Calculated properties

We ran r2SCAN+rVV10 on Al2SrBa2As4 (space group C2/m, no. 12) and found that its K/G is 1.67, its longitudinal sound velocity vL is 4.06 km s⁻¹, its transverse speed of sound is 2.34 km s⁻¹, its mean sound velocity vm is 2.60 km s⁻¹, its Debye temperature θD is 255 K and its minimum lattice thermal conductivity is 0.53 W/(m·K). We ran r2SCAN meta-GGA on Cu2AgTeS (space group P21/m, no. 11) and found that its closest Cu–S contact distance is 2.30 Å, its closest Ag–S contact distance is 2.56 Å and its closest Cu–Te contact distance is 2.61 Å. When LiVO(AsO4) (lithium vanadyl arsenate) (space group Pnma, no. 62) is calculated with r2SCAN+U, the magnitude of the V quadrupole coupling constant is 9.27 MHz, the highest V NQR frequency is 1.97 MHz, the arsenic electric field gradient (Vzz) is 1.64 ×10²¹ V/m², the ηQ(As) is 0.21, the magnitude of the As quadrupole coupling constant is 12.4 MHz and the highest As NQR frequency is 6.23 MHz. When OsOCl4 (space group I4/m, no. 87) is calculated with r2SCAN+rVV10, the net magnetization is 0.00 μB per atom. We ran r2SCAN meta-GGA on Ca2SrSiO (space group P4/mmm, no. 123) and found that its formation energy is -1.56 eV atom⁻¹. We ran r2SCAN+rVV10 on ZrGa2Br6 (space group P21/c, no. 14) and found that its energy above the hull (EAH) is 27 meV/atom, its energy of cohesion is 3.46 eV atom⁻¹ and its volumetric mass density is 4.34 g/cm³. When K2AlF5·H2O (space group Cmcm) is calculated with r2SCAN + spin-orbit coupling, the valence-band spin splitting Δv is 0.00 meV, the valence-band spin-splitting coefficient α is 0.00 eV Å, the spin-splitting energy ΔE (CB) is 0.00 meV and the spin-splitting coefficient αCB is 0.00 eV Å. When Pu2ScTl3S6 (space group C2/m, no. 12) is calculated with r2SCAN+rVV10 shifted to the HSE06 gap, the index of refraction at 589 nm for light polarized perpendicular to the ab-plane is 2.76, the a-axis refractive index at 589 nm is 2.87 and the nb(589 nm) is 2.94.